Computed values

* hexagonal ZrCu2 intermetallic [P6/mmm, No. 191]: r²SCAN CIE L* 84, a* 3, CIE 1976 b* coordinate 9, C* value in CIELAB color space 9
* monoclinic silver mercury indium sulfide (AgHg2InS4) [Cm, No. 8]: r2SCAN+rVV10 CIE L* 56, a* -1, CIE 1976 b* coordinate -2, C* value in CIELAB color space 3